DFT results

Q: What does DFT (r2SCAN) give for GaAl [Pm, monoclinic]?
A: The density of electronic states g(E) within roughly 0.4 eV on either side of the Fermi level is 0.352 states/eV per atom.

Q: What does DFT-LDA give for the (11-20) surface of CdZn3O4 [P3m1] (8.2 Å film) (remark: doubtful: it includes the strain energy of another functional's geometry)?
A: The γ_surf is 1.01 J m-2.

Q: What does DFT (PBE) give for As substituting for Se (site 2 of 2) in SnGe4Se2Te3 [Cm] (1 in 6) (remark: doubtful: it includes the strain energy of another functional's geometry)?
A: The energy of substitution is 0.81 eV.

Task: estimate the PET-OMat-S (machine-learned potential) result for Mg2Si2AsP3 [C2, monoclinic].
Answer: K0 67 GPa

Q: What does HSE06@PBE give for a (11-20) slab of MgCdTe2 [R3m, rhombohedral] (9.3 Å film)?
A: The calculated direct band gap is 2.522 eV.

Q: What does DFT (PBEsol) give for a substitutional Bi impurity at the Ti site in a sheet of TiMoTe4 (25% Bi)?
A: The density of electronic states g(E) within roughly 0.4 eV on either side of the Fermi level is 0.613 states/eV per atom.

Q: What does DFT (PBE) give for a (110) slab of stannic sulfide (SnS2) [I-42d, tetragonal] (6.5 Å film)?
A: The average nearest-neighbor distance is 2.340 Å, the distance between the top and bottom atomic planes of the slab is 6.400 Å and the minimum distance between any two atoms is 2.231 Å.

Q: What does DFT (PBE) give for a (110) slab of GeSiO4 [C2221, orthorhombic] (15.2 Å film)?
A: The γ_surf is 0.90 J m-2.

Q: What does DFT (PBE) give for the (100) surface of TiNbSi2 [Immm] (5.4 Å film)?
A: The γ_surf is 1.93 J m-2.

Task: estimate the rVV10 result for SnPtSe4 [P2/m, monoclinic].
Answer: unit-cell parameter a 5.568 Å, cell length b 3.891 Å, c 6.716 Å, D_calc 7.189 g/cc, average nearest-neighbor distance 2.614 Å and angle between the a and c axes of the conventional cell 91.16 deg

Task: estimate the MACE-MPA-0 (machine-learned potential) result for NaPb [P4/mmm, tetragonal].
Answer: formation energy from the elements -0.14 eV/atom
Measurements on NaPb (I41/acd) find a formation enthalpy of -45.9 kJ/mol, or -0.238 eV/atom (298 K).

Q: What does optB88-vdW give for a two-dimensional crystal of NiClI [R3m, rhombohedral] (1 layer)?
A: The net magnetic moment μ is 0.67 μ_B/atom.

Task: estimate the DFT (PBEsol) result for the (11-20) surface of Ti2CO [R-3m] (9.0 Å film).
Answer: average nearest-neighbor distance 2.055 Å, distance between the top and bottom atomic planes of the slab 7.600 Å and minimum distance between any two atoms 2.008 Å

Q: What does DFT (PBE) give for CoAgAl2 [P4/mmm]?
A: The lowest zone-centre optic mode frequency (negative when imaginary) is 80.88 cm^-1.

Q: What does PET-MAD-S 1.6 (machine-learned potential) give for Nb2MoN3 [Cmcm, orthorhombic] (remark: without LO-TO splitting)?
A: The maximum zone-center phonon frequency (no LO-TO splitting) is 638 cm^-1.

Q: What does HSEsol give for a two-dimensional crystal of HfZrN2Cl2 (remark: doubtful)?
A: The IP is 7.40 eV.

Q: What does PET-OMat-S (machine-learned potential) give for SnGeSiN4 [P21/m]?
A: The lowest zone-centre optic mode frequency (negative when imaginary) is 91.24 cm^-1.

Q: What does DFT-LDA give for a (010) slab of Ag2CuSn [P21/m, monoclinic] (6.8 Å film)?
A: The work function is 4.61 eV.

Q: What does DFT (PBEsol) give for a substitutional Sn impurity at the Al site in GaAlAs2 [F-43m, cubic] (25% Sn)?
A: The calculated largest energy gap near the Fermi level is 0.351 eV and the calculated energy gap between occupied and unoccupied states is 0.000 eV.

Task: estimate the GFN1-xTB (tight binding) result for Ga3AsP2 [P4mm, tetragonal].
Answer: V/N 19.6 Å3/atom

Task: estimate the DFT (PBE) result for a (010) slab of In2GaSb2As [Cm, monoclinic] (6.7 Å film).
Answer: E_vac − E_CBM 4.36 eV

Q: What does PBE+D3(BJ) give for the (010) surface of Sb2Te3 [Immm] (9.4 Å film) (remark: doubtful)?
A: The density of electronic states g(E) within roughly 0.2 eV on either side of the Fermi level is 0.421 states/eV per atom.

Task: estimate the hybrid DFT (HSE06) result for a (010) slab of Nb2S5 [Pmmn, orthorhombic] (15.1 Å film).
Answer: calculated energy band gap 0.00 eV

Task: estimate the DFT (r2SCAN) result for a (111) slab of L12 ScIn3 (10.3 Å film).
Answer: work function 4.17 eV